{"compound": "ScTiSnN", "space_group": "P63mc", "method": "optB88-vdW", "density of states within about 0.2 eV of the Fermi energy [states/eV per atom]": 0.506}
{"compound": "Ru2Cu", "space_group": "P-6m2", "method": "DFT-LDA", "density of states within about 0.2 eV of the Fermi energy [states/eV per atom]": 0.884, "maximum site-projected spin moment [Bohr magnetons]": 0.000}
{"compound": "orthorhombic ordered MnFeHf0.5Zr0.5Si2", "space_group": "C222", "system": "applied [010]–[001] shear of +3.6%", "method": "SOGGA", "density of states within about 0.2 eV of the Fermi energy [states/eV per atom]": 0.722, "spin polarisation in the vicinity of the Fermi level [%]": -32.46, "maximum site-projected spin moment [Bohr magnetons]": 2.281}
{"compound": "hexagonal zirconium(IV) carbide", "space_group": "P6/mmm", "system": "at the lattice parameters of ZrO", "method": "DFT-LDA", "density of states within about 0.2 eV of the Fermi energy [states/eV per atom]": 0.602}
{"compound": "CaF2-type nickel disilicide", "system": "(110) biaxial strain, ε = +0.75%", "method": "TPSS", "density of states within about 0.2 eV of the Fermi energy [states/eV per atom]": 0.307, "Fermi-surface average of vF [10⁵ m/s]": 6.459, "elastic strain energy [meV/atom]": 0.982, "mean in-plane stress σ∥ (positive = tensile) [GPa]": 1.703}
{"compound": "monoclinic La4NAsSb2", "space_group": "P2/m", "method": "HSE06 hybrid DFT", "density of states within about 0.2 eV of the Fermi energy [states/eV per atom]": 0.093}
{"compound": "tetragonal Ti4Mo", "space_group": "I4/m", "method": "r2SCAN+rVV10", "density of states within about 0.2 eV of the Fermi energy [states/eV per atom]": 1.488}
{"compound": "hexagonal Sc3AlO", "space_group": "P63/mmc", "method": "HSE12", "density of states within about 0.2 eV of the Fermi energy [states/eV per atom]": 0.583}
{"compound": "orthorhombic CaNi2Si", "space_group": "Pmmn", "method": "vdW-DF-cx", "density of states within about 0.2 eV of the Fermi energy [states/eV per atom]": 0.446}
{"compound": "PtV2Si2", "space_group": "P4/mbm", "system": "on the lattice of PtNi2Si2", "method": "r2SCAN meta-GGA", "density of states within about 0.2 eV of the Fermi energy [states/eV per atom]": 0.651}
{"compound": "tetragonal Zr2AgAl", "space_group": "P4/mmm", "method": "HISS", "density of states within about 0.2 eV of the Fermi energy [states/eV per atom]": 0.731, "Fermi-surface average of vF [10⁵ m/s]": 3.921}
{"compound": "tetragonal BaTa2P2", "space_group": "I4/mmm", "method": "DFT-LDA", "density of states within about 0.2 eV of the Fermi energy [states/eV per atom]": 0.403}
{"compound": "tetragonal TiTaSi", "space_group": "P4/nmm", "method": "DFT-LDA", "density of states within about 0.2 eV of the Fermi energy [states/eV per atom]": 0.601}
{"compound": "trigonal Ta3RuVN5", "space_group": "P3m1", "method": "HSE06 hybrid DFT", "density of states within about 0.2 eV of the Fermi energy [states/eV per atom]": 0.247}
{"compound": "rhombohedral CaPdAuGa", "space_group": "R3m", "method": "TASK", "density of states within about 0.2 eV of the Fermi energy [states/eV per atom]": 0.400, "Fermi-surface average of vF [10⁵ m/s]": 8.252}
{"compound": "cubic BaAu3Si", "space_group": "Pm-3m", "method": "AM05", "density of states within about 0.2 eV of the Fermi energy [states/eV per atom]": 0.339, "energy difference ΔE with respect to the I4mm phase [meV/atom]": 73.33}
{"compound": "MgScTiCSn", "space_group": "Pmmm", "system": "+1.5% uniaxial strain along [010]", "method": "r2SCAN+rVV10", "density of states within about 0.2 eV of the Fermi energy [states/eV per atom]": 0.552, "elastic strain energy [meV/atom]": 2.159, "tension-positive uniaxial stress [GPa]": 2.638}
{"compound": "orthorhombic ordered Nb0.5Ta0.5W2", "space_group": "Cmmm", "method": "r2SCAN meta-GGA", "density of states within about 0.2 eV of the Fermi energy [states/eV per atom]": 0.382, "ħω_p (directional average) [eV]": 6.577, "(ρλ)_avg over directions [10⁻¹⁶ Ω m²]": 10.28}
{"compound": "WPt", "space_group": "Pmma", "method": "mBEEF", "density of states within about 0.2 eV of the Fermi energy [states/eV per atom]": 0.609, "Fermi-surface average of vF [10⁵ m/s]": 4.205}
{"compound": "orthorhombic TiTaCo2Si2", "space_group": "Amm2", "system": "(010) biaxial strain, ε = -3.6%", "method": "MS1", "density of states within about 0.2 eV of the Fermi energy [states/eV per atom]": 0.770, "elastic strain energy [meV/atom]": 14.37, "mean in-plane stress σ∥ (positive = tensile) [GPa]": -4.043}
{"compound": "monoclinic Ta2WNbC2", "space_group": "Pm", "method": "DFT-LDA", "density of states within about 0.2 eV of the Fermi energy [states/eV per atom]": 0.364}
{"compound": "cubic IrRu3", "space_group": "Pm-3m", "method": "HSE06 hybrid DFT", "density of states within about 0.2 eV of the Fermi energy [states/eV per atom]": 0.691, "Fermi-surface average of vF [10⁵ m/s]": 7.964}
{"compound": "CoTeI", "space_group": "Pmmn", "system": "at 2 GPa", "method": "DFT-LDA", "density of states within about 0.2 eV of the Fermi energy [states/eV per atom]": 0.564}
{"compound": "trigonal ScPd2Mg2", "space_group": "P-3m1", "method": "HSE06 hybrid DFT", "density of states within about 0.2 eV of the Fermi energy [states/eV per atom]": 0.459, "VRH shear modulus G [GPa]": 24.34, "polycrystalline Young's modulus (Hill) [GPa]": 66.21, "elastic stiffness c11 [GPa]": 113.7, "elastic stiffness c12 [GPa]": 68.89, "elastic stiffness c13 [GPa]": 58.22}